Calculated properties

Compound	Space group	Case	expt.	Method	Calculated VBM–CBM gap [eV]
K2BiCPO7	P2_1/m	+4.5% strain along the [100] axis, no transverse cell relaxation	-	HSE06@PBE	5.4
wurtzite ZnO	P63mc	-	band gap 3.3 eV (adamantine, 300 K)	revPBE+D3(BJ)	0.9
barium manganese molybdenum oxide Ba2MnMoO6	Fm-3m	(001) in-plane biaxial strain of +1.5%	-	HSE	0.2
SrGeCO	R3m	-	-	GGA-PBE	0.0
scandium gallium aluminum nitride Sc3Ga2Al3N8	Pm	-	-	SCAN	3.2
PbO	-	sheet	-	HSE	3.4
ScInSiGeO7	P1	+2.4% biaxial strain in the (001) plane, other dimensions held	-	r²SCAN+D3(BJ)-ATM	3.7
Y2LuScO6	R3	R3 order with 54% unlike pairs	-	HSEsol	6.1
ReO3-type AlF3	-	(001) in-plane biaxial strain of -2%	unstrained AlF3 (R-3c): band gap 11.0 eV (approximate value)	GW (G₀W₀@PBE)	12.6
Ir6Li6Zn2SnGe	Fmm2	-	-	LDA (VWN)	0.0
Ti3Co3GeSi2	P-6	-	-	BLYP	0.0
Na3WN3	Cc	+1.5% biaxial strain in the (010) plane, other dimensions held	-	PBE0@PBE	3.4